Simulation summary

## transition state for the gas-phase silylation reaction W(CH<sub>3</sub>)<sub>6</sub> + SiH<sub>4</sub> → W(SiH<sub>3</sub>)(CH<sub>3</sub>)<sub>5</sub> + CH<sub>4</sub>, on the S = 0 spin surface
ωB97X-D3(BJ) results
interatomic distance R(W-C) of the cleaving bond: 2.33 angstrom
Mayer bond index of the breaking W···C bond: 0.80
interatomic distance R(H-Si) of the cleaving bond: 1.70 angstrom
Mayer bond index of the breaking H···Si bond: 0.35
length of the forming W–Si bond: 2.69 angstrom
Mayer bond index for the forming W-Si bond: 0.59

## bare Mo(110), band of the C-H stretch of CH bonded to two C and two Mo (4 modes per cell) at the reacting site before the step C5H5* → C5H4* + H* (earlier: Cp is adsorbed alone), 1.1 nm² cell
DFT-PBEsol results
mean bond length ⟨r⟩ of the stretching bonds: 1.098 angstrom

## N-on-O substitutional defect near the amorphous Al<sub>2</sub>O<sub>3</sub>/amorphous InGa<sub>3</sub>Zn<sub>2</sub>O<sub>8</sub> heterointerface, d = 6.3 Å from interface 1 into a-InGa<sub>3</sub>Zn<sub>2</sub>O<sub>8</sub>, first shell 1 Ga / 2 In / 1 Zn
DFT-r2SCAN results
remark: one site in one model; one charge is only metastable; the glass itself may hold the carrier; includes a wider rearrangement of the stack; not converged with the cell's size; an unsure charge correction; its depth differs with its charge; the same calculation in HSE06 missed its lab check
+3/+2 trap level above the valence band edge of amorphous InGa<sub>3</sub>Zn<sub>2</sub>O<sub>8</sub>: 2.13 eV

## α-cristobalite SiO2(101) with 4.9 single silanols per nm², reaction OH* + CF3COOH → O2CCF3* + H2O (surface group's replacement), 1.63 nm² cell
ωB97M-V//r2SCAN+rVV10 with a CCSD(T) cluster correction results
remark: not checked against measurements; a higher saddle may lie on the way; the saddle covers only a later part of the step; the saddle covers only part of the step
reverse barrier from the adsorbed products: 0.70 eV

## 2H-AlN, S<sub>N</sub>-C<sub>N</sub> complex, charge +1, spin 1/2, about Cs symmetry, nucleus: N with 4 Al at 1.87 to 1.90 Å, 3.07 Å from the atom with the most spin, mean of 2 alike
r2SCAN on HSE06 geometries results
¹⁴N NQCC: -0.14 MHz
local spin population from Voronoi analysis: 0.044 electrons

## fluorinated monoclinic ZrO2(001), with 7.5 bridging F per nm², after replacing 5.6 O per nm² by 2 F each, reaction O(surface) + F2(g) → 2 F(surface) + 1/2 O2(g), 1.07 nm² cell
rev-vdW-DF2//r2SCAN+rVV10 results
remark: not checked against measurements
average ΔE of reaction over the coverage range from zero to the present coverage: -4.31 eV

## a-In–Ga–Zn–O with cation ratio In:Ga:Zn = 2:1:3, Zn atom (bonded to 4 O; 3.90 Å from the defect) at interstitial H (charge -1; as a hydroxyl; nearest metals Zn at 2.3 Å, Zn at 2.3 Å, Zn at 2.5 Å, Zn at 2.6 Å and Zn at 2.8 Å)
DFT-r2SCAN results
remark: not checked against measurements; a learned potential made the glass; metals trap two of the electrons, and in HSE06 such forms are almost never as stable as charge +1; includes a lasting rearrangement of the glass; without the cell's charged background, about 0.2 eV higher per unit of positive charge; with the core hole its sign may differ
initial-state Zn 1s core-level binding energy shift relative to the Zn average in the defect-free film: 0.51 eV
initial-state Zn 1s core-level binding energy shift relative to the same atom in the defect-free structure: -0.03 eV

## a shorted capacitor of polar (Pca21) Hf0.5Zr0.5O2 (001) between Ta-ended TaN(111) electrodes, 8 cation planes thick, ordered alloy, rock-salt TaN strained to fit the film, abrupt single-domain model, polarization counted from cubic fluorite, with 1/2 F added for each outermost cation at its top interface, polarized toward the top interface
RPBE on r2SCAN+rVV10 geometries results
remark: the same calculation in HSE06 missed its lab check; an electrode reconstructed
electron SBH at the interface on the tail side of the polarization vector: 0.88 eV
electron barrier Φ<sub>e</sub> at the interface with positive bound polarization charge: 0.73 eV
p-type SBH (polarization away from the interface): 3.29 eV
hole SBH at the interface on the head side of the polarization vector: 3.43 eV

## TiB2 in P6/mmm, Cd on B's site, rich limits set by the pure elements or spontaneous vacancies, ignoring other compounds
PBEsol on r2SCAN geometries results
remark: not checked against measurements; may not be converged with the cell's size
dissolution energy of Cd from bulk Cd (Ti-rich): 6.48 eV
dissolution energy of Cd from bulk Cd (B-rich): 8.18 eV

## a-In–Ga–Zn–O with cation ratio In:Ga:Zn = 3:1:1, O atom (of a hydroxyl; neighbours In at 2.17 Å (which has 5 O), In at 2.37 Å (6 O), In at 2.55 Å (6 O); H at 0.993 Å; 0.99 Å from the defect) at interstitial H (charge +1; as a hydroxyl; nearest metals In at 2.4 Å, Zn at 2.6 Å, In at 2.6 Å, In at 2.9 Å and Ga at 3.0 Å)
LAK with a full core hole on r2SCAN geometries results
remark: such values missed their lab check; a learned potential made the glass
O K-edge absorption onset shift relative to the same atom without the defect: 2.01 eV
O K-edge NEXAFS centroid shift referenced to the same atom without the defect: 1.31 eV

## amorphous In-Ga-O with In:Ga = 2:1, O atom (bonded to 3 In and 1 Ga at 1.91 to 2.52 Å), quenched, defect-free, sample ID 4
DFT-r2SCAN results
remark: such values missed their lab check; a learned potential made the glass; the sign means little, as η is near 1
nuclear quadrupole coupling constant C_Q of ¹⁷O: -3.02 MHz
EFG asymmetry parameter η: 0.96

## the reaction Al(MeCp)(CH3)* → Al(MeCp)* + CH3* on Al-terminated D023-ZrAl3(110)
rev-vdW-DF2 results
stretched Al-C bond length in the TS geometry (bond breaking): 2.41 angstrom
imaginary frequency of the transition state (magnitude, rigid slab): 46 cm-1
net Bader charge on the adsorbate in the activated complex: -0.78 e
ZPE correction to the forward barrier: -0.01 eV